First-principles data

According to SevenNet-l3i5 (machine-learned potential), IrNiCu$_4$Ga$_4$ [#99] (-0.75% [001] uniaxial strain) has a ΔE vs. the undeformed cell of 0.177 meV per atom and a uniaxial stress (tension positive) of -0.575 GPa.
According to PBEsol, Mg3CdZn2O6 [Cm] (+1.2% biaxial strain in the (001) plane) has a ΔE vs. the undeformed cell of 1.636 meV per atom and an average of the two in-plane principal stresses (tension taken as positive) of 1.875 GPa.
At the vdW-DF-cx level, tiemannite (HgSe) (+4.5% biaxial strain parallel to (001)) shows a ΔE vs. the undeformed cell of 9.848 meV per atom and an average of the two in-plane principal stresses (tension taken as positive) of 1.233 GPa.
At the rev-vdW-DF2 level, Mo$_2$SeTe$_3$ [#187] (-1% biaxial strain parallel to (0001)) shows a ΔE vs. the undeformed cell of 2.640 meV per atom and an average of the two in-plane principal stresses (tension taken as positive) of -1.702 GPa.